Calculated properties

Crystal, Symmetry, Case, Theory, Remark, Smallest-magnitude principal value of the ²⁹Si hyperfine tensor [MHz], ²⁹Si A-tensor principal component of second-largest magnitude [MHz], ²⁹Si A-tensor eigenvalue of greatest magnitude [MHz]
diamond cubic Si, Fd-3m, "interstitial Mn, charge 0, spin 3/2, about C3v symmetry, nucleus: Si with 4 Si at 2.32 to 2.35 Å, 4.8 Å from the atom with the most spin", HSE06, the isotropic part lacks core polarization, -6.71, -6.71, -9.70
alpha-quartz SiO2, P3221, "F on O's site next to interstitial F, charge -1, spin 1/2, about C1 symmetry, nucleus: Si with 3 O at 1.63 to 1.65 Å, with the most spin", HSE06, this charge is never the stable one; the isotropic part lacks core polarization, -1196, -1200, -1360
4H-carborundum, -, "N_C–V_Si center, 4H polytype, charge -2, spin 1/2, on the hexagonal site of C and the quasi-cubic site of Si, about C1 symmetry, nucleus: Si with 4 C at 1.84 to 1.90 Å, 1.84 Å from the atom with the most spin", HSE06, the isotropic part lacks core polarization, 28.9, 31.2, 33.7
β-trisilicon tetranitride, -, "Cr_Si, charge 0, spin 1, about Cs symmetry, nucleus: Si with 4 N at 1.73 to 1.74 Å, 3.12 Å from the atom with the most spin, mean of 2 alike", HSE06, the isotropic part lacks core polarization, -7.56, -7.78, -10.7